Calculated properties

formula & space group & case & theory & result \\
\hline
Co1 Mo1 Ru2 & P4/mmm & neutral vacancy on the Mo sublattice, 32-atom cell, from the pure elements & PBE & energy of formation 2.97 eV \\
La1 Nb1 O8 Si2(100) surface & I$\bar{4}$m2 & 10.3 Å film & PBEsol & electron affinity 4.46 eV \\